Simulation summary

1. Ga2SrBa2 (P-3m1): r2SCAN colour parameter L* 80, CIELAB a* -2, CIE b* 3, C* (CIELAB color) 4
2. AlZn2AgLa (Imm2): r2SCAN colour parameter L* 80, CIELAB a* -2, CIE b* 5, C* (CIELAB color) 6
3. Ga3Zn4Ca2Si (P-4m2): r2SCAN colour parameter L* 79, CIELAB a* 0.00, CIE b* 0.00, C* (CIELAB color) 0.00
4. Zn3La3Si2 (Cmcm): r2SCAN colour parameter L* 75, CIELAB a* 1, CIE b* 2, C* (CIELAB color) 2
5. Bi3Rh (Pnma): r2SCAN+rVV10 colour parameter L* 80, CIELAB a* -1, CIE b* 1, C* (CIELAB color) 1
6. YNi2Si (Pnma): r2SCAN colour parameter L* 80, CIELAB a* -1, CIE b* 7, C* (CIELAB color) 7
7. Al2PdRu (Fm-3m): r2SCAN colour parameter L* 73, CIELAB a* 5, CIE b* 3, C* (CIELAB color) 6
8. LiSr2InGe2 (Pnma): r2SCAN colour parameter L* 78, CIELAB a* 0.00, CIE b* -2, C* (CIELAB color) 2
9. InPtRuZr (I-4m2): r2SCAN colour parameter L* 77, CIELAB a* 1, CIE b* -1, C* (CIELAB color) 1
10. Sn2BiAgSe4 (P2/m): r2SCAN+rVV10 colour parameter L* 80, CIELAB a* 2, CIE b* 3, C* (CIELAB color) 3
11. Zr6Sn2P (P-62m): r2SCAN colour parameter L* 76, CIELAB a* 7, CIE b* 7, C* (CIELAB color) 10
12. Hf2CN (R-3m): r2SCAN colour parameter L* 64, CIELAB a* 20, CIE b* 26, C* (CIELAB color) 33
13. Al2AgPdLa (P4/nmm): r2SCAN colour parameter L* 80, CIELAB a* -4, CIE b* 8, C* (CIELAB color) 9
14. PdRhCo4 (F-43m): r2SCAN colour parameter L* 81, CIELAB a* 0.00, CIE b* 0.00, C* (CIELAB color) 0.00
15. K2TlC2O6 (C2/m): r2SCAN colour parameter L* 39, CIELAB a* 23, CIE b* -2, C* (CIELAB color) 23
16. Ti3Si (P63/mmc): r2SCAN colour parameter L* 80, CIELAB a* -2, CIE b* 4, C* (CIELAB color) 5